Computed values

HCHO(ads) → CH2(ads) + O(ads) on Me-amd-precovered (2.5 nm⁻²) Ir(111), 1.61 nm² cell, Me-amd: N,N'-dimethylacetamidinate | optB88-vdW//rev-vdW-DF2 (remark: the same calculation in rev-vdW-DF2 missed its lab check on clean surfaces' barriers; any barrier to entering the layer is left out) | transition-state energy referenced to the vapour-phase reactant: -0.04 eV
the reaction RhCl(CO)2* → RhCl(CO)* + CO* on Rh(211) precovered with 7.5 O per nm², 1.07 nm² cell | RPBE//rev-vdW-DF2 (remark: the barrier may be too high, as the path starts above the reactants' lowest state; the layer rearranges into a higher form than its reference, and a lower one may exist) | transition-state energy referenced to the vapour-phase reactant: -0.41 eV | transition-state energy relative to that on the clean surface, both referenced to the gas phase: 2.21 eV